Computed values

Compound & Case & Method & Result \\
\hline
gaseous PO2Br & name: bromodioxophosphorus & ωB97X-D3(BJ) & center-to-ligand P-O separation 1.449 Å; d(P–Br) 2.136 Å; angle between the P–Br and P–O bonds 113 °; angle O-P-O 134 ° \\
the transition state in the aqueous cleavage of the P-O bond of [PH(O)2-OCH2CH3]⁻ by acid hydrolysis with H3O⁺ & 3 further explicit waters, etchant at 1 mol/L, direct path with no adduct; at this point: P-O forms, P-O breaks and 2 H transfers & B3LYP-D4/C-PCM & phosphorus–oxygen separation along the bond to the leaving group 2.138 Å; modulus of the imaginary frequency ωi 192 cm-1; length of the forming P–O bond 2.056 Å; angle of the bond being formed to the leaving-group bond 165 ° \\